Simulation summary

## filled skutterudite CaFe4Sb12, neutral Sb monovacancy, supercell of 34 atoms
r²SCAN results
electronic DOS in a window of about ±0.4 eV centered on the Fermi energy: 0.445 states/eV per atom
DOS spin polarization near EF: -48.94 %
total magnetization of the cell: 8.505 μ_B
largest single-site spin moment (m_max): 2.461 μ_B

## Ni2 Rh1 Sc4 Zn1 (space group R-3m), substitutional Ga impurity at the Zn site, 1-in-4 replacement
r2SCAN+rVV10+SOC results
electronic DOS in a window of about ±0.4 eV centered on the Fermi energy: 0.607 states/eV per atom

## Co1 Mn1 Zn2 (space group Pmmm)
PBEsol results
electronic DOS in a window of about ±0.4 eV centered on the Fermi energy: 0.721 states/eV per atom
DOS spin polarization near EF: -50.73 %
largest single-site spin moment (m_max): 2.982 μ_B

## Chevrel-phase YMo6S8, neutral Y interstitial, supercell of 30 atoms
r2SCAN+rVV10 results
remark: doubtful: the average over energy may be far from the value at the Fermi level itself, and can even change the other way
electronic DOS in a window of about ±0.4 eV centered on the Fermi energy: 0.188 states/eV per atom

## Mo1 V3 W3 (space group P-1), substitutional Ti impurity at the Mo site, 1-in-4 replacement
HSE06 results
electronic DOS in a window of about ±0.4 eV centered on the Fermi energy: 0.692 states/eV per atom

## La4 Ni3 O8 (space group Fmmm), substitutional P impurity at the O site (site 1 of 3), 1-in-16 replacement
PBEsol results
electronic DOS in a window of about ±0.4 eV centered on the Fermi energy: 0.428 states/eV per atom
DOS spin polarization near EF: -14.49 %
largest single-site spin moment (m_max): 0.325 μ_B

## Nb1 Se6 Sn2 Te2 Zr1 (space group Pm)
LDA results
electronic DOS in a window of about ±0.4 eV centered on the Fermi energy: 0.319 states/eV per atom

## Ga3 Sb3 Sc10 (space group P-62m)
LDA results
electronic DOS in a window of about ±0.4 eV centered on the Fermi energy: 0.837 states/eV per atom

## Au5 Ca1 (space group P6/mmm), substitutional Pd impurity at the Au site (8-fold site), 1-in-30 replacement
r²SCAN results
remark: doubtful
electronic DOS in a window of about ±0.4 eV centered on the Fermi energy: 0.327 states/eV per atom

## Bi1 Ti7 (space group I4/mmm), neutral Ti monovacancy (next to 4 Bi and 8 Ti), supercell of 32 atoms
r²SCAN results
electronic DOS in a window of about ±0.4 eV centered on the Fermi energy: 1.217 states/eV per atom

## Co6 Sc1 Ti5 (space group Immm)
PBEsol results
electronic DOS in a window of about ±0.4 eV centered on the Fermi energy: 1.053 states/eV per atom
DOS spin polarization near EF: 8.94 %
GH: 57.52 GPa
Young's modulus (Voigt–Reuss–Hill average): 154.8 GPa
largest single-site spin moment (m_max): 0.672 μ_B
νH: 0.345

## Al1 In3 N2 P2 (space group P3m1), neutral P monovacancy (next to 3 Al and 1 In), supercell of 32 atoms
r²SCAN results
electronic DOS in a window of about ±0.4 eV centered on the Fermi energy: 0.125 states/eV per atom

## C5 Hf1 Ti3 W1 (space group R3m), neutral Ti on the W site, supercell of 40 atoms
HSE06 results
electronic DOS in a window of about ±0.4 eV centered on the Fermi energy: 0.171 states/eV per atom

## Co8 Sc3 Sn1 (space group P3m1), substitutional Zn impurity at the Co site (site 1 of 4), 1-in-24 replacement
r2SCAN+rVV10 results
electronic DOS in a window of about ±0.4 eV centered on the Fermi energy: 0.818 states/eV per atom
DOS spin polarization near EF: -53.23 %
total magnetization of the cell: 32.06 μ_B
largest single-site spin moment (m_max): 1.823 μ_B

## ScSi (space group Pnma)
HSE06 results
electronic DOS in a window of about ±0.4 eV centered on the Fermi energy: 0.356 states/eV per atom

## Cu9 In2 Mg1 (space group C2/m), neutral Cu monovacancy (site 2 of 3), supercell of 36 atoms
vdW-DF2 results
electronic DOS in a window of about ±0.4 eV centered on the Fermi energy: 0.348 states/eV per atom

## In3Bi3Se8 (space group R-3m), Si substituting for Bi, 1 in 6
r2SCAN+SOC results
electronic DOS in a window of about ±0.4 eV centered on the Fermi energy: 0.266 states/eV per atom

## Hf4ZrSe5Te5 (space group P3m1)
LDA results
electronic DOS in a window of about ±0.4 eV centered on the Fermi energy: 0.259 states/eV per atom

## HfPdZn4 (space group P6/mmm), Li substituting for Zn, 1 in 24
r2SCAN+D3(BJ)+SOC results
electronic DOS in a window of about ±0.4 eV centered on the Fermi energy: 0.317 states/eV per atom

## Al2 Ga2 La1 Y1 (space group P-3m1), neutral Al monovacancy, supercell of 24 atoms
OFR2 results
electronic DOS in a window of about ±0.4 eV centered on the Fermi energy: 0.606 states/eV per atom

## S1 V1 (space group P-6m2), substitutional In impurity at the vanadium site, 1-in-18 replacement
optB86b-vdW results
electronic DOS in a window of about ±0.4 eV centered on the Fermi energy: 0.783 states/eV per atom

## TiRhCu (space group I4mm), neutral O interstitial, 27-atom cell
HISS results
electronic DOS in a window of about ±0.4 eV centered on the Fermi energy: 0.302 states/eV per atom

## Ru5Al6 (space group C2/m)
r²SCAN results
electronic DOS in a window of about ±0.4 eV centered on the Fermi energy: 0.677 states/eV per atom

## Au1 Sn3 Sr2 Zn4 (space group P-4m2), neutral Sr monovacancy, supercell of 30 atoms
PBEsol results
electronic DOS in a window of about ±0.4 eV centered on the Fermi energy: 0.352 states/eV per atom

## As1 C1 Nb1 Ta1 (space group P-3m1)
r²SCAN results
electronic DOS in a window of about ±0.4 eV centered on the Fermi energy: 0.319 states/eV per atom

## Ga4 Pd4 Y3 (space group C2/m), neutral Pd monovacancy (6-fold site), supercell of 33 atoms
BEEF-vdW results
remark: doubtful: the average over energy may be far from the value at the Fermi level itself, and can even change the other way
electronic DOS in a window of about ±0.4 eV centered on the Fermi energy: 0.584 states/eV per atom

## C1 Ge2 Si3 (space group Cm), neutral Ge interstitial, supercell of 36 atoms
GFN1-xTB (tight binding) results
electronic DOS in a window of about ±0.4 eV centered on the Fermi energy: 0.098 states/eV per atom

## Mo3RuFe8 (space group P3m1), neutral Mo-on-Fe antisite (site 2 of 4), 36-atom cell
r²SCAN results
remark: doubtful
electronic DOS in a window of about ±0.4 eV centered on the Fermi energy: 1.087 states/eV per atom
DOS spin polarization near EF: -9.30 %
total magnetization of the cell: 44.72 μ_B
largest single-site spin moment (m_max): 2.404 μ_B

## La8 N1 P3 S3 (space group R-3m), substitutional Te impurity at the S site, 1-in-6 replacement
HISS results
electronic DOS in a window of about ±0.4 eV centered on the Fermi energy: 0.511 states/eV per atom

## Al1 La2 Ni4 P3 (space group P-4m2), substitutional Ga impurity at the Al site, 1-in-4 replacement
r2SCAN+rVV10+SOC results
electronic DOS in a window of about ±0.4 eV centered on the Fermi energy: 0.534 states/eV per atom

## Al1 Pt6 Zn8 (space group R-3)
optPBE-vdW results
electronic DOS in a window of about ±0.4 eV centered on the Fermi energy: 0.372 states/eV per atom

## Co1 Mn1 Ni1 Pd1 (space group P4_2/mmc), substitutional Al impurity at the Co site, 1-in-8 replacement
r²SCAN results
electronic DOS in a window of about ±0.4 eV centered on the Fermi energy: 0.520 states/eV per atom
DOS spin polarization near EF: -41.28 %
total magnetization of the cell: 51.66 μ_B
largest single-site spin moment (m_max): 3.866 μ_B